{"compound": "TlPbSe2", "space_group": "Pmmn", "method": "HSE06 with spin-orbit coupling", "band gap by HSE06 with spin-orbit coupling [eV]": 0.00}
{"compound": "HfMo₂", "space_group": "P6₃/mmc, no. 194", "method": "HSE06 with spin-orbit coupling", "band gap by HSE06 with spin-orbit coupling [eV]": 0.00, "inversion energy by HSE06 (negative if inverted) [eV]": -1.35}
{"compound": "CdIn₄Sb₄S", "space_group": "R3m, no. 160", "method": "HSE06 with spin-orbit coupling", "band gap by HSE06 with spin-orbit coupling [eV]": 0.04, "inversion energy by HSE06 (negative if inverted) [eV]": 0.04}
{"compound": "rhombohedral antimony telluride", "space_group": "R3̄m, no. 166", "method": "HSE06 with spin-orbit coupling", "band gap by HSE06 with spin-orbit coupling [eV]": 0.18, "inversion energy by HSE06 (negative if inverted) [eV]": -0.26}
{"compound": "AgTe₂", "space_group": "Pa3̄, no. 205", "method": "HSE06 with spin-orbit coupling", "band gap by HSE06 with spin-orbit coupling [eV]": 0.00, "topological band gap by HSE06 [eV]": 0.00}
{"compound": "strontium selenite", "space_group": "P2₁/m, no. 11", "method": "HSE06 with spin-orbit coupling", "band gap by HSE06 with spin-orbit coupling [eV]": 4.96, "topological band gap by HSE06 [eV]": 0.00}
{"compound": "Ag₄SnSe₅", "space_group": "I4/m, no. 87", "method": "HSE06 with spin-orbit coupling", "band gap by HSE06 with spin-orbit coupling [eV]": 0.00, "topological band gap by HSE06 [eV]": 0.00}
{"compound": "alpha-cesium chloride", "space_group": "Pm3̄m, no. 221", "method": "HSE06 with spin-orbit coupling", "band gap by HSE06 with spin-orbit coupling [eV]": 6.42, "topological band gap by HSE06 [eV]": 0.00}